PBE gives HfSeS in Pnma, #62 an energy of formation of -1.46 eV/atom.

HSEsol predicts that MgS2 in Pa-3, #205 has an energy of formation of -1.10 eV/atom.

r2SCAN gives AcBC2N2 in P-1 an energy of formation of -0.50 eV/atom.

r2SCAN+rVV10 gives K2Al2As2O7 in P-3m1, #164 an energy of formation of -2.36 eV/atom.

r2SCAN+rVV10 predicts that CsRb2As in P-3m1, #164 has an energy of formation of -0.44 eV/atom.

r2SCAN+U predicts that LiNbO3-type lead nickelate has an energy of formation of -1.15 eV/atom.

r2SCAN+U predicts that VWO4 in Cmmm, #65 has an energy of formation of -2.33 eV/atom.

PBE predicts that CaC2O5 in Fdd2, #43 has an energy of formation of -1.82 eV/atom.

r2SCAN+U gives Ni2MnO3 in P-3m1, #164 an energy of formation of -1.48 eV/atom.

r2SCAN predicts that NaPt2Sb2 in P4/nmm, #129 has an energy of formation of -0.46 eV/atom.

PBE predicts that Ag2Ba2Se3 in R-3m has an energy of formation of -1.17 eV/atom.

PBE predicts that full-Heusler Ba2HgSn has an energy of formation of -0.66 eV/atom.

r2SCAN gives NiBO3 in R-3, #148 an energy of formation of -1.77 eV/atom.

r2SCAN gives ThMnGe2 in Cmcm, #63 an energy of formation of -0.56 eV/atom.

r2SCAN predicts that Rh2ZrAl in Fm-3m has an energy of formation of -1.02 eV/atom.

r2SCAN+rVV10 predicts that ordered Cs0.5Na1.5O in P-3m1, #164 has an energy of formation of -1.33 eV/atom.

r2SCAN+rVV10 predicts that CsPdF6 in R-3, #148 has an energy of formation of -1.83 eV/atom.

r2SCAN+rVV10 gives RbInSb2 in I-42d, #122 an energy of formation of -0.41 eV/atom.

r2SCAN+rVV10 gives Y4P3 in Cmmm, #65 an energy of formation of -1.59 eV/atom.

r2SCAN gives CoTiVS4 in P-1, #2 an energy of formation of -1.20 eV/atom.

r2SCAN+U predicts that MnFeSiO4 in Ima2, #46 has an energy of formation of -2.33 eV/atom.

r2SCAN gives Li3AsF6 in P-1, #2 an energy of formation of -2.77 eV/atom.

r2SCAN predicts that Eu6Sn2NF in Fm-3m, #225 has an energy of formation of -1.40 eV/atom.

r2SCAN gives RaBa3Ta2O9 in P-3m1, #164 an energy of formation of -3.17 eV/atom.

r2SCAN gives CsZn2AlTe4 in Cmc21, #36 an energy of formation of -0.70 eV/atom.

r2SCAN+U gives SrCoTc2O6 in R3, #146 an energy of formation of -1.96 eV/atom.

PBE predicts that CaEuGd2O5 in Cmcm, #63 has an energy of formation of -3.15 eV/atom.

r2SCAN+rVV10 gives Rb2PaTaSe6 in P-3m1 (no spin) an energy of formation of -1.31 eV/atom.

r2SCAN gives γ′-TaCo3 (spin polarization neglected) an energy of formation of -0.05 eV/atom.

r2SCAN gives In2AlN3 in P63mc, #186 an energy of formation of -0.50 eV/atom.

r2SCAN predicts that CsAgH2 in Immm, #71 has an energy of formation of -0.12 eV/atom.

r2SCAN+rVV10 predicts that BaAu2Se2 in Fmmm, #69 has an energy of formation of -0.95 eV/atom.